First-principles data

Crystal; Space group; Case; Method; Remark; D(E) averaged from about 0.2 eV below to about 0.2 eV above EF [states/eV per atom]
orthorhombic TiSi; Cmmm; (100) facet, 3.7 Å thick layer; GGA-PBE; doubtful; 1.070